InₓGa₁₋ₓSb (x = 0.4375)/In₀.₇₅Al₀.₁₂₅Ga₀.₁₂₅As₀.₇₅Sb₀.₂₅ on In₀.₂₅Al₀.₇₅Sb(001) by HSE06 + spin-orbit coupling => conduction band offset (second layer relative to the first layer) -0.500 eV, valence band offset (first layer relative to the second layer) 0.324 eV, theoretical bandgap of the first layer 0.256 eV, theoretical bandgap of the second layer 0.0811 eV
InAs0.25P0.75/InP on InP(001) by HSE06 + spin-orbit coupling => conduction band offset (second layer relative to the first layer) 0.115 eV, valence band offset (first layer relative to the second layer) 0.176 eV, theoretical bandgap of the first layer 1.09 eV, theoretical bandgap of the second layer 1.38 eV